First-principles data

amorphous In-Ga-Zn-O (In:Ga:Zn = 1:2:1), Zn atom (with a share of the trapped electrons; neighbours O at 1.97, 2.02 and 2.22 Å; nearest metal Ga at 2.44 Å; 2.02 Å from the defect) at an O vacancy with one H 2.4 Å away (charge -1; as H on metal; the missing O was bonded to 3 Ga; the metals nearest to the vacant site are Ga at 1.4 Å, Zn at 2.0 Å, Ga at 2.3 Å, Zn at 3.0 Å and Ga at 3.2 Å)
functional: r²SCAN
remark: not checked against measurements; a learned potential made the glass; metals trap two of the electrons, and in HSE06 such forms are almost never as stable as charge +1; without the cell's charged background, about 0.2 eV higher per unit of positive charge; with the core hole its sign may differ
ΔEB(Zn 1s, initial state) with respect to the pristine-film Zn average: 0.74 eV
initial-state Zn 1s core-level binding energy shift relative to the same atom in the defect-free structure: 0.82 eV

amorphous In-Ga-Zn-O (In:Ga:Zn = 2:1:3), Zn atom (bonded to 4 O; 3.92 Å from the defect) at interstitial H (charge -1; as H on metal; nearest metals In at 1.9 Å, In at 2.0 Å, In at 3.0 Å, Zn at 3.5 Å and Zn at 3.6 Å)
functional: r²SCAN
remark: not checked against measurements; a learned potential made the glass; usually not the lowest form at this charge; includes a lasting rearrangement of the glass; without the cell's charged background, about 0.2 eV higher per unit of positive charge; with the core hole its sign may differ
ΔEB(Zn 1s, initial state) with respect to the pristine-film Zn average: 0.15 eV
initial-state Zn 1s core-level binding energy shift relative to the same atom in the defect-free structure: 0.10 eV

amorphous GaZnO_x (Ga/Zn = 1/5), Zn atom (bonded to 4 O; 3.30 Å from the defect) at interstitial H (charge +1; as a hydroxyl; nearest metals Ga at 2.5 Å, Zn at 2.6 Å, Zn at 2.9 Å, Zn at 2.9 Å and Zn at 3.0 Å)
functional: r²SCAN
remark: not checked against measurements; a learned potential made the glass; without the cell's charged background, about 0.2 eV higher per unit of positive charge; with the core hole its sign may differ
ΔEB(Zn 1s, initial state) with respect to the pristine-film Zn average: -0.17 eV
initial-state Zn 1s core-level binding energy shift relative to the same atom in the defect-free structure: 0.08 eV

amorphous In-Zn oxide (In:Zn = 2:1), Zn atom (bonded to 3 O; to 4 O without the defect; 2.43 Å from the defect) at interstitial H (charge -1; as a hydroxyl; nearest metals Zn at 2.4 Å, Zn at 2.6 Å, In at 2.7 Å, In at 2.8 Å and In at 2.8 Å)
functional: r²SCAN
remark: not checked against measurements; a learned potential made the glass; it may ionize in a larger cell; metals trap two of the electrons, and in HSE06 such forms are almost never as stable as charge +1; without the cell's charged background, about 0.2 eV higher per unit of positive charge; with the core hole its sign may differ
ΔEB(Zn 1s, initial state) with respect to the pristine-film Zn average: 0.72 eV
initial-state Zn 1s core-level binding energy shift relative to the same atom in the defect-free structure: 0.42 eV